wurtzite aluminum nitride, lithium-oxygen pair (Li_Al–O_N), charge +1, spin 1, about Cs symmetry, nucleus: N with 3 Al at 1.89 to 1.92 Å and 1 Li at 2.17 Å, with the most spin, mean of 2 alike; DD-PBE0 on HSE06 geometries; ¹⁴N isotropic hyperfine coupling constant 9.41 MHz; axial part b of the ¹⁴N hyperfine interaction (A∥ = a_iso + 2b) 17.2 MHz; quadrupolar coupling constant CQ for nitrogen-14 5.59 MHz; net spin within the atom's Voronoi cell 0.737 electrons
wurtzite gallium nitride (P6_3mc, hexagonal), arsenic-zinc pair (As_N–Zn_Ga), charge 0, spin 1/2, about Cs symmetry, nucleus: N with 3 Ga at 1.92 to 1.93 Å and 1 Zn at 1.96 Å, 3.27 Å from the atom with the most spin; DD-PBE0 on HSE06 geometries; ¹⁴N isotropic hyperfine coupling constant 6.31 MHz; axial part b of the ¹⁴N hyperfine interaction (A∥ = a_iso + 2b) 3.64 MHz; quadrupolar coupling constant CQ for nitrogen-14 -0.69 MHz; net spin within the atom's Voronoi cell 0.067 electrons
h-boron nitride, boron-boron pair (B_N–B_N), at the measured lattice, charge -1, spin 1/2, about Cs symmetry, nucleus: N with 3 B at 1.38 to 1.43 Å, 2.53 Å from the atom with the most spin; hybrid DFT (HSE06); ¹⁴N isotropic hyperfine coupling constant -1.39 MHz; axial part b of the ¹⁴N hyperfine interaction (A∥ = a_iso + 2b) -0.35 MHz; quadrupolar coupling constant CQ for nitrogen-14 0.95 MHz; electric field gradient asymmetry parameter 0.56; net spin within the atom's Voronoi cell -0.003 electrons; s contribution to the site's PAW-sphere spin magnetisation -0.001 electrons